Formula & Symmetry & Case & Method & Calculated band-gap energy [eV] \\
\hline
monoclinic ordered In0.1Ga0.1Al0.8As0.4P0.6 & Pm & +0.75% (001) biaxial strain & GW (G₀W₀@PBEsol) & 1.94 \\
rhombohedral Sr3Pd7Cu2 & R-3m & P = 2.5 GPa & DFT-HSE06 & 0.00 \\
orthorhombic Cs2Ag2ZrSe4 & C222 & ordered, space group C222, 100% unlike pairs & LC-ωPBE & 7.18 \\
tetragonal Ag3Cd2F7 & I4/mmm & P = 16 GPa & DFT-HSE06 & 2.61 \\